{"compound": "hexagonal Mg3BO3F3", "space_group": "P63/m, No. 176", "system": "holes", "method": "HSE06+SOC", "remark": "The holes are so heavy that they may hop rather than move in bands, which the calculation assumes", "maximum S²σ/τ at 300 K [×10¹⁰ W/(m K² s)]": 9.5, "maximum S²σ/τ at 600 K [×10¹⁰ W/(m K² s)]": 12, "maximum S²σ/τ at 900 K [×10¹⁰ W/(m K² s)]": 15}
{"compound": "distorted perovskite HfCaS3", "system": "holes", "method": "r2SCAN+SOC", "maximum S²σ/τ at 600 K [×10¹⁰ W/(m K² s)]": 24, "maximum S²σ/τ at 900 K [×10¹⁰ W/(m K² s)]": 38}
{"compound": "triclinic AlIn3Cu4Se8", "space_group": "P1, No. 1", "system": "holes", "method": "r2SCAN+SOC", "remark": "The undoped crystal's own electrons and holes change the coefficient by 10 μV/K or more up to 10¹⁹ per cm³ at 600 K and up to 10²⁰ at 900 K, and the second set's often at heavier doping and lower temperature too. Those values, of which some even have their sign reversed, hang on the gap, and on giving electrons and holes the same relaxation time. r2SCAN usually makes a gap too narrow. HSE06 gives these bands a gap of 1.01 eV", "peak thermoelectric power factor per relaxation time at 300 K for a thermopower magnitude of 100 μV/K or more [×10¹⁰ W/(m K² s)]": 12}
{"compound": "triclinic C6H10N3O6PZn", "space_group": "P-1, No. 2", "system": "electron carriers", "method": "r2SCAN+SOC", "remark": "The electrons are so heavy that they may hop rather than move in bands, which the calculation assumes", "maximum S²σ/τ at 300 K [×10¹⁰ W/(m K² s)]": 4.1, "maximum S²σ/τ at 600 K [×10¹⁰ W/(m K² s)]": 4.1, "maximum S²σ/τ at 900 K [×10¹⁰ W/(m K² s)]": 4.0}
{"compound": "monoclinic Ge3TeSe2", "space_group": "P21/m, No. 11", "system": "electron carriers", "method": "r2SCAN+SOC", "remark": "The undoped crystal's own electrons and holes change the coefficient by 10 μV/K or more up to 10¹⁸ per cm³ at 300 K, up to 10¹⁹ at 600 K and up to 10²⁰ at 900 K, and the second set's often at heavier doping and lower temperature too. Those values hang on the gap, and on giving electrons and holes the same relaxation time. r2SCAN usually makes a gap too narrow. HSE06 gives these bands a gap of 0.42 eV", "peak thermoelectric power factor per relaxation time at 600 K for a thermopower magnitude of 100 μV/K or more [×10¹⁰ W/(m K² s)]": 43}
{"compound": "orthorhombic Pt2PdZnO6", "space_group": "Cmmm, No. 65", "system": "electron carriers", "method": "HSE06+SOC", "maximum S²σ/τ at 300 K [×10¹⁰ W/(m K² s)]": 15, "maximum S²σ/τ at 600 K [×10¹⁰ W/(m K² s)]": 37, "maximum S²σ/τ at 900 K [×10¹⁰ W/(m K² s)]": 52}
{"compound": "Ag4HgGe2S7", "space_group": "Cc", "system": "holes", "method": "r2SCAN+SOC", "remark": "The undoped crystal's own electrons and holes change the coefficient by 10 μV/K or more up to 10¹⁹ per cm³ at 900 K, and the second set's often at heavier doping and lower temperature too. Those values hang on the gap, and on giving electrons and holes the same relaxation time. r2SCAN usually makes a gap too narrow. HSE06 gives these bands a gap of 1.62 eV", "maximum S²σ/τ at 900 K [×10¹⁰ W/(m K² s)]": 9.3}
{"compound": "hexagonal Zn2CuSr2P3", "space_group": "P63/mmc, No. 194", "system": "holes", "method": "r2SCAN+SOC", "remark": "The undoped crystal's own electrons and holes change the coefficient by 10 μV/K or more up to 10¹⁹ per cm³ at 600 K and up to 10²⁰ at 900 K, and the second set's often at heavier doping and lower temperature too. Those values hang on the gap, and on giving electrons and holes the same relaxation time. r2SCAN usually makes a gap too narrow. HSE06 gives these bands a gap of 0.81 eV", "maximum S²σ/τ at 300 K [×10¹⁰ W/(m K² s)]": 8.2, "maximum S²σ/τ at 600 K [×10¹⁰ W/(m K² s)]": 19, "maximum S²σ/τ at 900 K [×10¹⁰ W/(m K² s)]": 27}
{"compound": "monoclinic SnMgLa2O6", "space_group": "P21/c, No. 14", "system": "holes", "method": "HSE06+SOC", "maximum S²σ/τ at 300 K [×10¹⁰ W/(m K² s)]": 10, "maximum S²σ/τ at 600 K [×10¹⁰ W/(m K² s)]": 20, "maximum S²σ/τ at 900 K [×10¹⁰ W/(m K² s)]": 24}
{"compound": "NaZn(CO3)(OH)", "space_group": "Pc", "system": "holes", "method": "r2SCAN+SOC", "maximum S²σ/τ at 300 K [×10¹⁰ W/(m K² s)]": 16}
{"compound": "monoclinic InSr2F7", "space_group": "P21/c, No. 14", "system": "holes", "method": "r2SCAN+SOC", "remark": "The holes are so heavy that they may hop rather than move in bands, which the calculation assumes", "maximum S²σ/τ at 300 K [×10¹⁰ W/(m K² s)]": 1.9, "maximum S²σ/τ at 600 K [×10¹⁰ W/(m K² s)]": 1.8, "maximum S²σ/τ at 900 K [×10¹⁰ W/(m K² s)]": 2.1}
{"compound": "trigonal Zn5Se4S", "space_group": "P3m1, No. 156", "system": "electron carriers", "method": "r2SCAN+SOC", "maximum S²σ/τ at 300 K [×10¹⁰ W/(m K² s)]": 1.5, "maximum S²σ/τ at 600 K [×10¹⁰ W/(m K² s)]": 3.5, "maximum S²σ/τ at 900 K [×10¹⁰ W/(m K² s)]": 5.9}
{"compound": "orthorhombic SnBa2S3F2", "space_group": "Pnma, No. 62", "system": "holes", "method": "HSE06+SOC", "maximum S²σ/τ at 300 K [×10¹⁰ W/(m K² s)]": 9.4, "maximum S²σ/τ at 600 K [×10¹⁰ W/(m K² s)]": 19, "maximum S²σ/τ at 900 K [×10¹⁰ W/(m K² s)]": 25}
{"compound": "FeTa2S6", "space_group": "Cm", "system": "electrons", "method": "HSE06+SOC", "maximum S²σ/τ at 300 K [×10¹⁰ W/(m K² s)]": 34, "maximum S²σ/τ at 600 K [×10¹⁰ W/(m K² s)]": 61, "maximum S²σ/τ at 900 K [×10¹⁰ W/(m K² s)]": 75}
{"compound": "YCo(CN)6", "space_group": "P63/mmc", "system": "holes", "method": "r2SCAN+SOC", "remark": "The holes are so heavy that they may hop rather than move in bands, which the calculation assumes", "maximum S²σ/τ at 300 K [×10¹⁰ W/(m K² s)]": 8.4, "maximum S²σ/τ at 600 K [×10¹⁰ W/(m K² s)]": 10, "maximum S²σ/τ at 900 K [×10¹⁰ W/(m K² s)]": 11}
{"compound": "orthorhombic InBiS3", "space_group": "Pnma, No. 62", "system": "holes", "method": "HSE06+SOC", "maximum S²σ/τ at 900 K [×10¹⁰ W/(m K² s)]": 50}
{"compound": "rhombohedral Zn4CdSe5", "space_group": "R3m, No. 160", "system": "holes", "method": "r2SCAN+SOC", "maximum S²σ/τ at 600 K [×10¹⁰ W/(m K² s)]": 8.9, "maximum S²σ/τ at 900 K [×10¹⁰ W/(m K² s)]": 20}
{"compound": "monoclinic Sc2GeO5", "space_group": "C2/c, No. 15", "system": "holes", "method": "HSE06+SOC", "maximum S²σ/τ at 600 K [×10¹⁰ W/(m K² s)]": 10, "maximum S²σ/τ at 900 K [×10¹⁰ W/(m K² s)]": 11}
{"compound": "monoclinic AuCuSe4", "space_group": "P21/m, No. 11", "system": "electron carriers", "method": "r2SCAN+SOC", "remark": "The undoped crystal's own electrons and holes change the coefficient by 10 μV/K or more up to 10¹⁸ per cm³ at 300 K, up to 10¹⁹ at 600 K and up to 10²⁰ at 900 K, and the second set's often at heavier doping and lower temperature too. Those values hang on the gap, and on giving electrons and holes the same relaxation time. r2SCAN usually makes a gap too narrow. HSE06 gives these bands a gap of 0.52 eV", "peak thermoelectric power factor per relaxation time at 300 K for a thermopower magnitude of 100 μV/K or more [×10¹⁰ W/(m K² s)]": 4.4}
{"compound": "rhombohedral In4CdSb4Se", "space_group": "R3m, No. 160", "system": "electron carriers", "method": "HSE06+SOC", "maximum S²σ/τ at 300 K [×10¹⁰ W/(m K² s)]": 0.50, "maximum S²σ/τ at 600 K [×10¹⁰ W/(m K² s)]": 1.7, "maximum S²σ/τ at 900 K [×10¹⁰ W/(m K² s)]": 4.2}
{"compound": "Au3SnP7", "space_group": "P21/m", "system": "electrons", "method": "r2SCAN+SOC", "remark": "The undoped crystal's own electrons and holes change the coefficient by 10 μV/K or more up to 10¹⁸ per cm³ at 300 K, up to 10¹⁹ at 600 K and up to 10²⁰ at 900 K, and the second set's often at heavier doping and lower temperature too. Those values hang on the gap, and on giving electrons and holes the same relaxation time. r2SCAN usually makes a gap too narrow. HSE06 gives these bands a gap of 0.47 eV", "peak thermoelectric power factor per relaxation time at 900 K for a thermopower magnitude of 100 μV/K or more [×10¹⁰ W/(m K² s)]": 32}
{"compound": "Cu2ZrSe3", "space_group": "C2/m", "system": "holes", "method": "r2SCAN+SOC", "remark": "The undoped crystal's own electrons and holes change the coefficient by 10 μV/K or more up to 10¹⁸ per cm³ at 600 K and up to 10¹⁹ at 900 K, and the second set's often at heavier doping and lower temperature too. Those values, of which some even have their sign reversed, hang on the gap, and on giving electrons and holes the same relaxation time. r2SCAN usually makes a gap too narrow", "peak thermoelectric power factor per relaxation time at 300 K for a thermopower magnitude of 100 μV/K or more [×10¹⁰ W/(m K² s)]": 7.7}
{"compound": "monoclinic Y2BaSi3O10", "space_group": "P21/m, No. 11", "system": "holes", "method": "r2SCAN+SOC", "remark": "The holes are so heavy that they may hop rather than move in bands, which the calculation assumes", "maximum S²σ/τ at 300 K [×10¹⁰ W/(m K² s)]": 7.7, "maximum S²σ/τ at 600 K [×10¹⁰ W/(m K² s)]": 8.4, "maximum S²σ/τ at 900 K [×10¹⁰ W/(m K² s)]": 8.2}
{"compound": "monoclinic V2Mg2O7", "space_group": "C2/c, No. 15", "system": "holes", "method": "HSE06+SOC", "remark": "The holes are so heavy that they may hop rather than move in bands, which the calculation assumes", "maximum S²σ/τ at 600 K [×10¹⁰ W/(m K² s)]": 12, "maximum S²σ/τ at 900 K [×10¹⁰ W/(m K² s)]": 13}